Simulation summary

compound; symmetry; theory; net spin moment [Bohr magnetons per atom]
Ni2PtIr3; P3m1, No. 156; DFT (LDA); 0.21